First-principles data

According to hybrid DFT (HSE06), NiAs-type MgS [P6_3/mmc] has a computed smallest valence-to-conduction band separation at the same k-point of 4.65 eV.